1. Ge3Nb4W in I4/mcm, tetragonal: r2SCAN density of electronic states at ε_F 0.58 per eV per atom